Simulation summary

Ba2BO3Br (P321) by r²SCAN => E_f -2.87 eV/atom
NbAlO₄ (#216) by HSE06 => E_f -2.97 eV/atom
Ta2MoC2Si (I4mm) by r2SCAN+SOC (remark: doubtful: it includes the strain energy of another functional's geometry) => E_f -0.19 eV/atom
Al₂PSb (#166) by PBEsol => E_f -0.17 eV/atom
Y2CuAgSe4 (Cm) by MACE-MPA-0 (machine-learned potential) => E_f -1.21 eV/atom
CaCu2SeS (C2/m) by r2SCAN-L (remark: doubtful: it includes the strain energy of another functional's geometry) => E_f -0.98 eV/atom
Mg3Rh3In (R-3m) by r2SCAN+SOC => E_f -0.52 eV/atom
LiC₂O₂ (#12) by r²SCAN => E_f -1.17 eV/atom
Al4AsBi3 (Pmm2) by LDA => E_f -0.04 eV/atom
AuLaMgP₂ (#156) by r²SCAN => E_f -1.07 eV/atom
CoCuS₂ (#11) by optB88-vdW => E_f -0.50 eV/atom
WP (#187) by HSE06 (remark: doubtful: it includes the strain energy of another functional's geometry) => E_f -0.45 eV/atom
AcRhH6 (R-3m) by PBEsol => E_f -0.54 eV/atom
Ta₂BaKO₆ (#225) by r²SCAN => E_f -3.07 eV/atom
ZrPd5 (Cmmm) by PET-OMat-S (machine-learned potential) => E_f -0.61 eV/atom
MoScN₃ (#26) by r2SCAN+SOC => E_f -0.95 eV/atom